Calculated properties

| crystal | system | method | remark | harmonic frequency ω [cm⁻¹] |
|---|---|---|---|---|
| a-SiO₂ (4.1 OH/nm²) | band of the bend of OH bonded to Mo and Si (one mode per cell) at the reacting site before the step O-H* + O-MoOCl3* → (O)2MoOCl2* + HCl (earlier: MoOCl4 binds at O-H and loses Cl as HCl), supercell cross-section 1.5 nm² | r2SCAN+rVV10 | such values missed their lab check in r2SCAN+rVV10; one small patch, and a learned potential made the glass | 1223 |